Computed values

compound & case & method & remark & result \\
\hline
M-phase (P21/c) ZrO2 (110) film with 4 layers of metal ions and vacuum on both sides & nothing adsorbed on either face & r2SCAN+rVV10 & not checked against measurements & specific surface energy (mean of both faces) 1.63 J m-2; total energy relative to the bulk m-phase (P21/c) 982.8 meV per cation; vacuum-level difference ΔE_vac between the two sides (absolute value) 0.00 eV \\
free-standing (101) slab of polar orthorhombic (Pca21) Hf0.5Zr0.5O2 with 4 cation layers & polar direction c, Hf/Zr/Hf/Zr plane sequence, per 37 Å² cell the positive face gains 1 F⁻ and the negative face has as many O replaced with F & PBEsol on r2SCAN+rVV10 geometries & not checked against measurements & specific surface energy (mean of both faces, relative to the crystal and free HF and H2O at 0 K) 0.97 J m-2; energy measured from bulk monoclinic (P21/c) and reservoirs of free HF and H2O at 0 K 611.3 meV per cation; total energy of the corresponding bulk phase relative to the bulk m-phase (P21/c) 55.2 meV per cation; per-pair energy of placing charges on the bare film's surfaces by reaction with HF and elimination of H2O (negative means energetically favourable) -3.390 eV; E_vac at the face with positive polarisation charge referenced to E_vac at the face with negative polarisation charge -0.88 eV \\
a free-standing (-111) film of 5 cation layers cut from monoclinic (P21/c) HfO2 & with 4 × (O replaced by 2 F) on each face per 44 Å² cell & r2SCAN+rVV10 & not checked against measurements & specific surface energy (mean of both faces, relative to the crystal and free HF and H2O at 0 K) -1.02 J m-2; energy measured from bulk monoclinic (P21/c) and reservoirs of free HF and H2O at 0 K -278.4 meV per cation; ΔE_rxn per O exchanged for 2 F (clean-slab reference, HF consumed, H2O formed, negative if favored) -1.719 eV; vacuum-level difference ΔE_vac between the two sides (absolute value) 0.00 eV; ionisation energy change ΔIE from the bare film (bulk band-edge reference, two-face average) 2.69 eV \\
isolated slab of 6 cation layers cleaved from bulk rutile TiO2 (P42/mnm) along the (101) plane & 7 adsorbed H2O per face in a 2×1 cell (50 Å²) & LDA on r2SCAN+rVV10 geometries & the same calculation in r2SCAN+rVV10 missed its lab check & specific surface energy (mean of both faces, relative to the crystal and free H2O at 0 K) -1.61 J m-2; average adsorption energy E_ads per H2O molecule, referenced to the clean slab (negative if favourable) -1.326 eV \\
isolated slab of 6 cation layers cleaved from bulk rutile SnO2 (P42/mnm) along the (100) plane & bare slab, in-plane cell relaxed, areas from the unrelaxed cell & PBEsol on r2SCAN+rVV10 geometries & not checked against measurements & specific surface energy (mean of both faces) 1.24 J m-2; formation energy from the bulk rutile polymorph (P42/mnm) 391.0 meV per cation; vacuum-level difference ΔE_vac between the two sides (absolute value) 0.00 eV \\
free-standing α-Ga2O3(0001) slab (corundum, R-3c) with 10 cation layers & Miller indices referred to a 5.0 × 5.0 × 13.4 Å cell, clean surface & one-shot HSE06 on r2SCAN+rVV10 orbitals and geometries & not checked against measurements & specific surface energy (mean of both faces) 1.07 J m-2; energy relative to the bulk β (C2/m) phase 216.0 meV per cation; energy of the crystal that it was cut from relative to the bulk β (C2/m) phase 72.4 meV per cation \\